We ran r2SCAN meta-GGA on LiNiSi2O6 (space group C2/c) and found that its magnetization M is 0.10 μB per atom. When NiCu2 (space group Immm) is calculated with r2SCAN meta-GGA, the magnetization M is 0.00 μB per atom. When Ba2AuN (space group Cmcm) is calculated with r2SCAN+rVV10, the magnetization M is 0.00 μB per atom. We ran HSEsol on Rb3LaI2Br4 (space group R-3m) and found that its magnetization M is 0.00 μB per atom.